DFT results

| formula | space group | system | theory | remark | result |
|---|---|---|---|---|---|
| Fe₃CoNi intermetallic | Fmm2, #42 | -2.4% (100) biaxial strain | PBEsol | - | magnetization M 1.9 Bohr magnetons per atom |
| ScSb₃Se₂Te₄ | - | two-dimensional (2D) nanosheet, uniaxial ΔL/L0 = +2.4% along the in-plane direction orthogonal to a shortest lattice vector | HSE06 | doubtful | VBM depth below vacuum 5.2 eV |
| ordered NaTa₀.₅Nb₀.₅O₃ | R3, #146 | - | HSE06@PBE | - | calculated minimum direct energy gap 6.246 eV |
| Pt₅CoGeSi₅ | Pm, #6 | - | MACE-MPA-0 (machine-learned potential) | - | formation energy -0.5 eV per atom |
| TaNb3S8 | P2/m | +1.5% biaxial strain in the (001) plane | GFN1-xTB (tight binding) | doubtful: this method may have relaxed the cell to another structure than the given one | atomic volume 17 Å³ per atom |
| GeBiSbTe₄ | - | two-dimensional (2D) nanosheet, uniaxially strained by +1.5% along a shortest lattice vector | r2SCAN | doubtful: the k-points may have missed a band edge, or a crossing of bands | CBM depth below vacuum 4.3 eV |
| VTiO3 | Pm-3m | at 4 GPa | PET-OMat-S (machine-learned potential) | - | atomic volume 11 Å³ per atom |
| GeBi₂Sb₂Te₇ | P3̄m1, #164 | - | rev-vdW-DF2 | - | atomic volume 32 Å³ per atom |